## ordered Fr4Zr0.5Ti0.5Te4 (#38)
r2SCAN results
volume: 53 Å³ per atom

## Ta2MoGe2Si4 (#5), external pressure of 6 GPa
PBEsol results
volume: 14 Å³ per atom

## DyMoO4 (#141)
MACE-MPA-0 (machine-learned potential) results
bulk modulus: 118 GPa

## Mo2Al3 (#139), biaxially strained by -2.4% in the (001) plane
PBEsol results
computed band gap: 0.0 eV

## RbPtO6I (#149)
r2SCAN results
volume: 17 Å³ per atom

## AlGaS2Te (#78)
r2SCAN results
volume: 26 Å³ per atom

## Li3SbS3 (#148), +2% biaxial strain in (0001), no Poisson relaxation
HSE06 results
computed band gap: 2.8 eV

## N (#71), external pressure of 1.5 GPa
MS0 results
mean electron mass: 1.80 electron masses

## Zn3STe2 (#156)
SevenNet-0+D3(BJ) (machine-learned potential) results
volume: 25 Å³ per atom

## SbO2IF8 (P21/c), at 8 GPa
r²SCAN+D3(BJ) results
longest distance from F to its first shell of neighbours: 1.867 Å

## InBN2 (#160)
PBEsol results
mean electron mass: 0.17 electron masses

## TaMnNiRh (#119)
PBEsol results
energy of formation: -0.3 eV per atom